Computed values

Compound & Case & Functional & Remark & Slab energy in excess of the bulk crystal divided by the total area of both surfaces [J/m^2] & Excess energy over the monoclinic bulk crystal (space group P21/c) [meV per cation] \\
\hline
slab model of the orthorhombic Pca21 HfO2 (111) surface (free-standing, 4 cation layers) & polar c axis, bare surfaces & one-shot HSE06 on r2SCAN+rVV10 orbitals and geometries & not checked against measurements; includes the effect of the field from its faces' net charge & 1.325 & 536.1 \\